We ran HSE on a zinc-for-iron substitution in V3Fe [#223] (1-in-8 replacement) and found that its energy of substitution is -0.81 eV.
When a silicon-for-nitrogen substitution (site 6 of 8) in YScN2 [#25] (1-in-16 replacement) is calculated with SOGGA, the energy of substitution is 6.48 eV.
When a chlorine-for-selenium substitution (site 3 of 7) in TiMo3Se7Te [#1] (1-in-14 replacement) is calculated with PET-MAD-S 1.6 (machine-learned potential) (remark: doubtful: it includes the strain energy of another functional's geometry), the energy of substitution is 0.24 eV.
We ran GGA-PBEsol on a tin-for-iron substitution (next to 4 Fe and 4 Ge) in Fe3Ge [#225] (1-in-24 replacement) and found that its energy of substitution is 2.97 eV.
When a bismuth-for-tin substitution in Cu2CdSnS2Se2 [#42] (1-in-4 replacement) is calculated with MACE-MPA-0 (machine-learned potential), the energy of substitution is 0.81 eV.
When Ti substituting for Mo (site 3 of 4) in Nb3Mo13 [Pm-3m] (1 in 26) is calculated with vdW-DF2 (remark: doubtful: it includes the strain energy of another functional's geometry), the energy of substitution is -0.48 eV.
When a cadmium-for-indium substitution (next to 1 P and 3 Sb) in InGaPSb [#8] (1-in-9 replacement) is calculated with GGA-PBEsol, the energy of substitution is 0.39 eV.
We ran r2SCAN+rVV10 on a copper-for-silicon substitution in akimotoite (MgSiO3) (1-in-8 replacement) and found that its energy of substitution is 8.39 eV.
We ran GGA-PBEsol on an arsenic-for-antimony substitution in Hf3Zr3AuSb2 [#157] (1-in-6 replacement) and found that its energy of substitution is -0.54 eV.
We ran r²SCAN on In substituting for Si (next to 4 Ge, 5 Si, 3 Ta and 2 Ti) in Ti2Ta2Ge3Si5 [C2] (1 in 10) and found that its energy of substitution is 1.10 eV.
We ran HSE on Ni substituting for Ag in AgCuCdGeSe4 [I-4] (1 in 4) (remark: doubtful: it includes the strain energy of another functional's geometry) and found that its energy of substitution is -0.16 eV.
We ran LDA on a selenium-for-sulfur substitution (4-fold site) in LaScNiS3 [#11] (1-in-12 replacement) (remark: doubtful: it includes the strain energy of another functional's geometry) and found that its energy of substitution is 0.64 eV.
We ran GGA-PBEsol on an arsenic-for-sulfur substitution in Ag2In2STe3 [#5] (1-in-4 replacement) and found that its energy of substitution is 1.27 eV.
When a bismuth-for-tantalum substitution (3-fold site) in Ba5Ta4O15 [#164] (1-in-4 replacement) is calculated with HSE (remark: doubtful: it includes the strain energy of another functional's geometry), the energy of substitution is 8.93 eV.
We ran PET-OMat-S (machine-learned potential) on a magnesium-for-indium substitution (3-fold site) in In3Se4 [#166] (1-in-12 replacement) (remark: doubtful: it includes the strain energy of another functional's geometry) and found that its energy of substitution is -1.18 eV.
When a bismuth-for-tantalum substitution in A15 Ta3Sn (1-in-24 replacement) is calculated with optB86b-vdW (remark: doubtful: it includes the strain energy of another functional's geometry), the energy of substitution is 1.74 eV.
When a sodium-for-cadmium substitution (site 2 of 2) in Pb4Cd3SeTe6 [#2] (1-in-6 replacement) is calculated with GGA-PBEsol, the energy of substitution is -0.61 eV.
We ran GGA-PBEsol on a sulfur-for-chlorine substitution (site 2 of 4) in AgCl [#160] (1-in-16 replacement) and found that its energy of substitution is 1.25 eV.
When a titanium-for-silicon substitution in Zr2Si [#140] (1-in-8 replacement) is calculated with GGA-PBEsol, the energy of substitution is 3.36 eV.
We ran GGA-PBEsol on an antimony-for-arsenic substitution (6-fold site) in SrCaZnAs2 [#36] (1-in-12 replacement) and found that its energy of substitution is 0.49 eV.
We ran PET-OMat-S (machine-learned potential) on a gallium-for-tin substitution in AuAgSn4 [#12] (1-in-16 replacement) (remark: doubtful) and found that its energy of substitution is 0.04 eV.
We ran BEEF-vdW on an arsenic-for-lead substitution (5-fold site) in Cs3NaPb4 [#11] (1-in-16 replacement) (remark: doubtful: it includes the strain energy of another functional's geometry) and found that its energy of substitution is 0.10 eV.
When an indium-for-rhodium substitution in SrRhPF [#129] (1-in-8 replacement) is calculated with LDA (remark: doubtful: it includes the strain energy of another functional's geometry), the energy of substitution is 2.64 eV.
We ran AM05 on a scandium-for-magnesium substitution in MgAs2 [#98] (1-in-8 replacement) (remark: doubtful: it includes the strain energy of another functional's geometry) and found that its energy of substitution is -0.08 eV.